When a Zn atom (bonded to 3 O at 1.88 to 1.89 Å) in amorphous InGaZnO₄ (a-InGaZnO₄) (defect-free, quenched sample 3) is calculated with DFT-r2SCAN (remark: such values missed their lab check; a learned potential made the glass), the ⁶⁷Zn quadrupolar coupling constant C_Q is 51.9 MHz and the quadrupolar asymmetry parameter ηQ is 0.04.